First-principles data

DFT (r2SCAN) gives Ba6PtO5 (C2/m, no. 12) an elastic tensor component C46 of 5.7 GPa.

DFT (r2SCAN) predicts that breyite (CaSiO3) (P-1, no. 2) has an elastic tensor component C45 of 5.7 GPa, an elastic tensor component C46 of -4.4 GPa and an elastic tensor component C56 of -10.2 GPa.

DFT (r2SCAN) predicts that Ba3Cu4Si4 (C2/m, no. 12) has an elastic tensor component C11 of 110 GPa, an elastic tensor component C12 of 38.6 GPa, an elastic tensor component C13 of 33.5 GPa, an elastic tensor component C22 of 119 GPa, an elastic tensor component C23 of 40.2 GPa and an elastic tensor component C33 of 32.6 GPa.

r²SCAN+rVV10 gives Ag2HgSnTe2Se2 (C2, no. 5) an elastic tensor component C46 of 0.0 GPa.

DFT (r2SCAN) gives Y8IrGa2 (C2/m, no. 12) an elastic tensor component C44 of 42.0 GPa, an elastic tensor component C55 of 18.3 GPa, an elastic tensor component C66 of 40.9 GPa, an elastic tensor component C15 of -0.4 GPa, an elastic tensor component C25 of 0.1 GPa and an elastic tensor component C35 of -7.2 GPa.

r²SCAN+rVV10 predicts that RhBi2 (C2/m, no. 12) has an elastic tensor component C44 of 27.8 GPa, an elastic tensor component C55 of 5.1 GPa, an elastic tensor component C66 of 14.6 GPa, an elastic tensor component C15 of 1.5 GPa, an elastic tensor component C25 of -8.3 GPa and an elastic tensor component C35 of -2.5 GPa.

r²SCAN+rVV10 predicts that BaAg2SnSe2S2 (C2, no. 5) has an elastic tensor component C46 of -0.8 GPa.

DFT (r2SCAN) gives Sr2Ag3In (Cm) an elastic tensor component C11 of 60.3 GPa, an elastic tensor component C12 of 36.7 GPa, an elastic tensor component C13 of 26.8 GPa, an elastic tensor component C22 of 68.2 GPa, an elastic tensor component C23 of 44.4 GPa and an elastic tensor component C33 of 59.9 GPa.

DFT (r2SCAN) predicts that Pd2Au3Sn2 (C2/m, no. 12) has an elastic tensor component C46 of 9.5 GPa.

DFT (r2SCAN) predicts that Ti4CoPd (P4/mmm, no. 123) has an elastic tensor component C11 of 243 GPa, an elastic tensor component C12 of 78.3 GPa, an elastic tensor component C13 of 124 GPa, an elastic tensor component C33 of 182 GPa, an elastic tensor component C44 of 88.7 GPa and an elastic tensor component C66 of 70.4 GPa.

DFT (r2SCAN) gives Y4Al2O9 (P21/c) an elastic tensor component C44 of 72.4 GPa, an elastic tensor component C55 of 73.1 GPa, an elastic tensor component C66 of 81.5 GPa, an elastic tensor component C15 of 10.7 GPa, an elastic tensor component C25 of -0.7 GPa and an elastic tensor component C35 of 5.1 GPa.

DFT (r2SCAN) predicts that Sr2Pd6Sn (C2/m, no. 12) has an elastic tensor component C44 of 25.2 GPa, an elastic tensor component C55 of 42.0 GPa, an elastic tensor component C66 of 36.7 GPa, an elastic tensor component C15 of 5.5 GPa, an elastic tensor component C25 of -4.8 GPa and an elastic tensor component C35 of 4.8 GPa.

DFT (r2SCAN) predicts that Sr6AgIn5 (Cmmm) has an elastic tensor component C44 of 26.1 GPa, an elastic tensor component C55 of 29.4 GPa and an elastic tensor component C66 of 6.2 GPa.

DFT (r2SCAN) gives Ca2TeF2 (I4/mmm, no. 139) an elastic tensor component C11 of 129 GPa, an elastic tensor component C12 of 21.5 GPa, an elastic tensor component C13 of 33.6 GPa, an elastic tensor component C33 of 101 GPa, an elastic tensor component C44 of 23.8 GPa and an elastic tensor component C66 of 26.8 GPa.

DFT (r2SCAN) gives Y2As4O9 (P-1, no. 2) an elastic tensor component C11 of 135 GPa, an elastic tensor component C12 of 37.9 GPa, an elastic tensor component C13 of 13.5 GPa, an elastic tensor component C22 of 113 GPa, an elastic tensor component C23 of 13.8 GPa and an elastic tensor component C33 of 59.2 GPa.

DFT (r2SCAN) gives Cu2InSeS2 (Cc, no. 9) an elastic tensor component C46 of -8.6 GPa.

DFT (r2SCAN) predicts that Nb5Ga2Sb (I4/mcm) has an elastic tensor component C11 of 343 GPa, an elastic tensor component C12 of 94.9 GPa, an elastic tensor component C13 of 109 GPa, an elastic tensor component C33 of 296 GPa, an elastic tensor component C44 of 99.4 GPa and an elastic tensor component C66 of 98.5 GPa.

r²SCAN+U gives CrSnO4 (C2/m, no. 12) an elastic tensor component C44 of 138 GPa, an elastic tensor component C55 of 93.9 GPa, an elastic tensor component C66 of 39.6 GPa, an elastic tensor component C15 of 10.0 GPa, an elastic tensor component C25 of -1.8 GPa and an elastic tensor component C35 of 2.1 GPa.

DFT (r2SCAN) predicts that Rh2CuAl (Fm-3m, no. 225) has an elastic tensor component C11 of 289 GPa, an elastic tensor component C12 of 177 GPa and an elastic tensor component C44 of 128 GPa.

r²SCAN+rVV10 gives Sr7Bi3O2 (I4/mmm) an elastic tensor component C11 of 76.3 GPa, an elastic tensor component C12 of 27.8 GPa, an elastic tensor component C13 of 32.0 GPa, an elastic tensor component C33 of 42.9 GPa, an elastic tensor component C44 of 25.8 GPa and an elastic tensor component C66 of 33.9 GPa.

DFT (r2SCAN) gives Pd2PtCu6 (C2/m) an elastic tensor component C11 of 254 GPa, an elastic tensor component C12 of 155 GPa, an elastic tensor component C13 of 126 GPa, an elastic tensor component C22 of 218 GPa, an elastic tensor component C23 of 164 GPa and an elastic tensor component C33 of 245 GPa.

DFT (r2SCAN) gives Sr3Ga8 (Immm, no. 71) an elastic tensor component C11 of 117 GPa, an elastic tensor component C12 of 27.9 GPa, an elastic tensor component C13 of 28.0 GPa, an elastic tensor component C22 of 67.7 GPa, an elastic tensor component C23 of 30.1 GPa and an elastic tensor component C33 of 119 GPa.

DFT (r2SCAN) predicts that AgRuO3 (R-3c, no. 167) (remark: elastically unstable) has an elastic tensor component C11 of 200 GPa, an elastic tensor component C12 of 111 GPa, an elastic tensor component C13 of 77.0 GPa, an elastic tensor component C33 of 123 GPa, an elastic tensor component C44 of -1.2 GPa and an elastic tensor component C14 of -5.4 GPa.

DFT (r2SCAN) predicts that Ca2GaSi (P21/m, no. 11) has an elastic tensor component C46 of 2.1 GPa.